When the V-Cr-Rh-Pt compound VCrRhPt (I-4m2, #119) is calculated with DFT (r2SCAN), the bulk resistivity times mean free path along the axis where the product is largest is 13.3 ×10⁻¹⁶ Ω m².